* Bi3Ni2In4Ag2Sb in C2: DFT (r2SCAN) volume per atom 22.4 Å^3/atom
* Si3Te4 in R-3m: vdW-DF3-opt1 E_f 0.06 eV atom⁻¹
* Ca3SbIBr2 in P4/mmm: hybrid DFT (HSE06) conduction-band effective mass 0.35 m_0
* Rh2Ru in Immm: DFT-PBEsol speed of sound (shear waves, polycrystal) 3.978 km s⁻¹, Debye temperature derived from elastic moduli 552.5 K
* As2S2Se in R-3m: rVV10 c13 23.25 GPa, c33 46.63 GPa, c44 22.80 GPa, Hill-averaged Poisson ratio 0.245
* CuSnAs2 (copper tin arsenide) in I-42d: DFT (r2SCAN) density of electronic states g(E) within roughly 0.2 eV on either side of the Fermi level 0.505 states/eV per atom
* AgInSe2 (silver indium diselenide) in R-3m, ε_[1-100] = -1.5%, uniaxial: hybrid DFT (HSE06) energy difference ΔE with respect to the unstrained lattice 1.096 meV atom⁻¹, stress along the uniaxial loading direction (positive for tension) -1.196 GPa
* Zn2AlBiO6 in R3, -3% biaxial strain in the (11-20) plane: DFT-PBEsol volume per atom 10.5 Å^3/atom
* ScIn3S6 (scandium indium sulfide) in R3: DFT-PBEsol volume per atom 21.6 Å^3/atom
* spinel zinc gallate, ε_[110] = +3%, uniaxial: DFT (r2SCAN) energy difference ΔE with respect to the unstrained lattice 6.586 meV atom⁻¹, stress along the uniaxial loading direction (positive for tension) 6.758 GPa
* Ta-Cu-Al compound Ta3Cu2Al3 in P3m1: DFT (LDA) (remark: doubtful: it includes the strain energy of another functional's geometry) E_f -0.01 eV atom⁻¹
* ScPdP in F-43m: DFT-PBEsol (remark: doubtful) average high-frequency dielectric constant 16.16, long-wavelength refractive index n∞ averaged over polarisation directions 4.021
* Ag-Al compound Ag5Al in P4/mmm, at 3 gigapascals: AM05 density of electronic states g(E) within roughly 0.2 eV on either side of the Fermi level 0.281 states/eV per atom
* rock-salt lead(II) selenide, ε = -3.6% along [111], all other strain components zero: PET-OMAD-S (machine-learned potential) (remark: without LO-TO splitting) highest optical phonon frequency at Γ 71 1/cm [measured: unstrained PbSe (NaCl type, Fm-3m): zone-centre TO phonon = 44 cm⁻¹ (77 K)]
* InGa5As6 in P31m, -3% uniaxial strain along [11-20]: DFT (r2SCAN) calculated band-gap energy 0.62 eV
* Sr3BaAsGe3 in Pmm2: MS-PBEl density of electronic states g(E) within roughly 0.2 eV on either side of the Fermi level 0.511 states/eV per atom
* ordered Ir2Ge0.5Si0.5 in P4/mmm: DFT-PBEsol c33 406.5 GPa, c44 36.19 GPa, Hill-averaged Poisson ratio 0.395, vL (polycrystal) 4.620 km s⁻¹, speed of sound (shear waves, polycrystal) 1.923 km s⁻¹, Debye temperature derived from elastic moduli 262.1 K
* BaSrTa2N2O4 in I4mm: RPA@r²SCAN E_f -2.57 eV atom⁻¹
* Sn5Si7 (tin silicide) in Cm: DFT (r2SCAN) volume per atom 27.5 Å^3/atom
* Ga4NAs2P in R3m: DFT-PBEsol volume per atom 19.1 Å^3/atom
* AlVO4 (aluminium vanadate) in F-43m, biaxial ε∥ = +1%, (001) plane: DFT (LDA) (remark: without LO-TO splitting) highest optical phonon frequency at Γ 1045 1/cm
* Ag2Sc2Sr3O5Se2 in I4/mmm: DFT-PBEsol E_f -2.45 eV atom⁻¹
* Mg6SeSTe4 in C2/m: DFT-PBEsol (remark: without LO-TO splitting) highest optical phonon frequency at Γ 299 1/cm
* ordered CdSe0.2Te0.8 in R3m, biaxial ε∥ = -2%, (0001) plane: DFT-PBEsol volume per atom 32.2 Å^3/atom
* ordered Cs0.5Li0.5I in P4/nmm: hybrid DFT (HSE06) volume per atom 42.4 Å^3/atom
* VS (vanadium monosulfide) in P-6m2: DFT-PBEsol density of electronic states g(E) within roughly 0.2 eV on either side of the Fermi level 0.720 states/eV per atom, average band velocity magnitude at EF 3.614 10⁵ m/s, Hill shear modulus 132.5 GPa, E_Hill 321.6 GPa, c11 323.5 GPa, c12 96.71 GPa
* ordered Sc0.5Al0.5N in P-4m2: hybrid DFT (HSE06) calculated Eg^dir 4.194 eV
* YRuSi in P4/nmm: DFT-PBEsol c33 152.0 GPa, c44 47.25 GPa, direction-averaged Drude plasma frequency 3.425 eV, ab-plane unscreened plasma frequency 3.389 eV, Drude ħω_p (c-axis component) 3.494 eV, ρ × λ (directional average) 15.86 10⁻¹⁶ Ω m²
* Sc-Pd-In-Ga compound ScPd2InGa2 in P-3m1: r²SCAN+D3(BJ) volume per atom 16.9 Å^3/atom
* K3NbSe4 in I-43m: PET-OMat-S (machine-learned potential) lowest zone-center optical phonon frequency (negative if imaginary) 51.01 1/cm
* Hf-Nb-Mn compound HfNbMn2 in P4/mmm: PET-OMat-S (machine-learned potential) bulk modulus 170 GPa
* Mg2Rb2H4ClF in I4/mmm: r²SCAN+SOC calculated band-gap energy 2.70 eV